Computed values

Formula, Case, Method, Remark, Classical hole capture barrier at charge +1 from the configuration coordinate diagram [eV], "non-radiative hole-capture barrier by Marcus theory, starting from charge state +1 [eV]"
monoclinic HfO2, "Sr(Hf)-V(O) associate, O site with 3 Hf ligands, mean bond length 2.08 Å, net spin moment 0 μB when the charge is +2 and 1 μB when it is +1, metastable geometry at charge +1", HISS, "one charge is never the lowest (negative U); the host also self-traps holes; such barriers missed their lab check, and real ones can be far lower", 2.25, 1.66